Calculations on Al5Cu5GeO12 [Pm] with r2SCAN+U yield a bulk modulus B of 98 GPa.

With DD-RSH-CAM with spin-orbit coupling, we obtain for Sr2BeAs2 [Ibam] a theoretical smallest vertical gap relative to the band gap Eg, both from DD-RSH-CAM of 0.21 eV.

Calculations on PdNb11 [P4/mmm] with r²SCAN yield a bulk modulus B of 180 GPa.

With r²SCAN, we obtain for Lu2PbS4 [Pnma] a total magnetic moment per atom of 0.0 μB/atom.